Computed values

Compound, Symmetry, Case, Method, Remark, Result
β-gallium oxide, C2/m, "H_i–C_O pair, charge +3, at a 3-fold site of O, C1 but nearly Cs symmetry, local vibrational mode: the highest of 5, mainly a stretch of C-H", RPBE at r²SCAN's lattice, -, harmonic wavenumber 3016 cm-1
"polar o-phase ZrO2 with Ge on 6.25% of cation sites, the dopants occupying neighbouring cation planes one after another, perpendicular to the Pca2_1 c axis", -, "σ = 0, Zr30Ge2O64 supercell", DFT (PBEsol), "not checked against measurements; uncertain, as one strain is very soft", Hill bulk modulus 192 GPa; Hill shear modulus 88 GPa
IGZO, P2/m, "Li_Zn, cation-ordered structure, total magnetic moment 1 μB for q = 0 and 0 μB for q = -1", HSE06 + one-dimensional multiphonon theory, "the carrier changes its orbital on the way; such values missed their lab check badly, and real capture can be far faster", direct multiphonon capture cross-section at 300 K (electron capture at charge 0) 1.3e-19 cm²; direct multiphonon capture cross-section at 150 K (electron capture at charge 0) 2e-20 cm²; direct multiphonon capture cross-section at 450 K (electron capture at charge 0) 5.7e-19 cm²; direct multiphonon capture coefficient at 300 K (electron capture at charge 0) 3.1e-12 cm³/s; activation energy of the capture cross-section near 300 K (electron capture at charge 0) 0.09 eV
RuCp2 on bare Ta(110), -, "undissociated, 0.81 molecules/nm²", vdW-DF2, "partly dissociated, with a bond stretched by over 18%", shortest bond from adsorbate Ru to surface Ta 2.75 Å
Cu substituting for one Mo atom 2.3 Å beneath the stepped Mo(321) surface, -, -, rev-vdW-DF2, -, height of Cu above the clean surface's top atoms -2.40 Å; displacement of Cu from the lattice site 0.07 Å; distance from Cu to the nearest Mo 2.70 Å; Bader charge of Cu -0.27 e; largest displacement of a host atom 0.16 Å
"SiMe4 adsorbed on hydroxylated rutile SnO2(110), with 4.7 terminal OH and 4.7 bridging OH per nm²", -, "undissociated, 0.78 molecules/nm²", r²SCAN+rVV10, not checked against measurements; depends on the slab's thickness, adsorption energy (negative if bound) -0.43 eV
3C-SiC, F-43m, "Zr on C's site, neutral, Zr relaxed off the site, like an interstitial beside a vacancy, 1e20 defects/cm³", PBEsol (partly with r²SCAN force constants) + T-matrix and Boltzmann transport, "the same calculation in r2SCAN missed its lab check; from a small supercell, whose images affect the defect strongly", mean phonon-defect scattering rate from the mass change alone (2 THz) 0.75 ns⁻¹; mean phonon-defect scattering rate from the mass change alone (3 THz) 5.6 ns⁻¹; mean phonon-defect scattering rate from the mass change alone (4 THz) 35 ns⁻¹; mean phonon-defect scattering rate from the mass change alone (6 THz) 290 ns⁻¹; mean phonon-defect scattering rate from the mass change alone (8 THz) 84 ns⁻¹; mean phonon-defect scattering rate from the mass change alone (12 THz) 77 ns⁻¹
In-Zn-O in the amorphous phase (In:Zn at. ratio 1:1), -, "Zn atom (bonded to 4 O; 2.13 Å from the defect) at an O vacancy holding one H (charge -1; as H on metal; the missing O was bonded to 2 In and 1 Zn; nearest metals In at 1.9 Å, Zn at 2.1 Å, In at 2.2 Å, In at 3.2 Å and Zn at 3.6 Å)", HSE06 on r²SCAN geometries, "such values missed their lab check; a learned potential made the glass; the structure isn't a minimum in HSE06; it may ionize in a larger cell; metals trap two of the electrons, and in HSE06 such forms are almost never as stable as charge +1", quadrupole coupling C_Q of ⁶⁷Zn 17.7 MHz
unsupported 5-cation-layer HfO2 (101) slab cleaved from the monoclinic P21/c phase, -, bare surfaces, one-shot HSE06 on r²SCAN+rVV10 orbitals and geometries, not checked against measurements; the k-mesh can miss a band edge, "electron affinity (from the bulk band edge, face with the higher vacuum level) 2.39 eV; electron affinity (from the bulk band edge, face with the lower vacuum level) 1.66 eV"
NiP3, Im-3, r2SCAN structure, LAK + Boltzmann transport with a constant mean free path, the same calculation in r2SCAN missed its lab check, apparent carrier density from the size of the mean Hall coefficient at 295 K 2.00 ×10²² cm⁻³; Hall mobility at 295 K per nm of mean free path 1.43 cm²/(V s)
the gas-phase dissociation MoSCl3 → MoCl3 + S, -, -, ωB97M-V//ωB97X-D3(BJ), "not checked against measurements; unsure, as CCSD(T) disagrees", bond dissociation energy at 0 K 3.76 eV
α-quartz silica, P3221, "Va_Si–P_Si pair, charge 0, spin 1/2, about C1 symmetry, nucleus: Si with 4 O at 1.61 to 1.62 Å, 3.11 Å from the atom with the most spin", DD-PBE0 on HSE06 geometries, the isotropic part lacks core polarization, isotropic ²⁹Si hyperfine coupling a 0.04 MHz; axial ²⁹Si hyperfine coupling b (A∥ = a + 2b) -0.43 MHz